First-principles data

compound; symmetry; case; theory; remark; result
orthorhombic TiTl5F9; No. 26; (010) slab; r2SCAN meta-GGA; perhaps lowered by a distortion; surface energy γ 0.19 J/m²
monoclinic Te7S2; No. 5; -; r²SCAN+rVV10; -; magnetic moment per atom 0.00 μB/atom
rhombohedral ZnSrOSe; No. 160; -; rev-vdW-DF2; -; "theoretical density 4.93 g/cc; signed distance to the hull of all other phases (positive above) 8 meV/atom"
tetragonal GaIn4Ru20Sc15; No. 87; -; r2SCAN meta-GGA; -; volume 16.1 Å3/atom
LiBiS2; Pnma; -; r2SCAN meta-GGA; -; "modulus of rigidity (G) 13 GPa; elastic modulus (E) 35 GPa"
tetragonal Al2ZnCu12GeS16; No. 121; -; r2SCAN meta-GGA; -; E_f -0.53 eV/atom
hexagonal ScSiO2N; No. 185; -; r2SCAN meta-GGA; -; E_f -2.70 eV/atom
tetragonal ordered Zr0.75Ti0.25O2; No. 121; -; HSE06 hybrid DFT; -; volume 11.0 Å3/atom